Compound	Case	Method	Remark	Result
amorphous In-Zn oxide (In:Zn = 1:5)	Zn atom (bonded to 4 O; 1.92 Å from the defect) at an O vacancy (charge 0; the missing O was bonded to 2 In and 2 Zn; nearest metals In at 1.7 Å, Zn at 1.9 Å, Zn at 2.1 Å, In at 2.9 Å and Zn at 3.2 Å)	LAK on r2SCAN geometries	such values missed their lab check; a learned potential made the glass; it may ionize in a larger cell	nuclear quadrupole coupling constant C_Q of ⁶⁷Zn 22.0 MHz
amorphous Ga-Zn oxide (Ga:Zn = 1:5)	Zn atom (with a share of the trapped electrons; neighbours O at 1.92 and 1.95 Å; nearest metal Zn at 2.48 Å; 1.55 Å from the defect) at an O vacancy (charge 0; the missing O was bonded to 4 Zn; nearest metals Zn at 1.5 Å, Zn at 1.5 Å, Zn at 1.9 Å, Zn at 2.4 Å and Zn at 3.4 Å)	LAK on r2SCAN geometries	such values missed their lab check; a learned potential made the glass	nuclear quadrupole coupling constant C_Q of ⁶⁷Zn 46.7 MHz; asymmetry η_Q of the quadrupole coupling tensor 0.20
gallium zinc oxide (amorphous, 2 Ga per 1 Zn)	Zn atom (bonded to 4 O; 3.82 Å from the defect) at an O vacancy holding one H (charge -1; as H on metal; the missing O was bonded to 2 Ga and 2 Zn; nearest metals Ga at 1.8 Å, Zn at 2.1 Å, Zn at 2.1 Å, Ga at 2.4 Å and Ga at 3.3 Å)	HSE06 on r2SCAN geometries	such values missed their lab check; a learned potential made the glass; metals trap two of the electrons; includes a lasting rearrangement of the glass	nuclear quadrupole coupling constant C_Q of ⁶⁷Zn 9.3 MHz
a-InGaZnO (In:Ga:Zn = 1:3:6)	Zn atom (bonded to 4 O at 1.92 to 2.08 Å), pristine structure from quench run 6	r2SCAN	such values missed their lab check; a learned potential made the glass	nuclear quadrupole coupling constant C_Q of ⁶⁷Zn -24.0 MHz; asymmetry η_Q of the quadrupole coupling tensor 0.38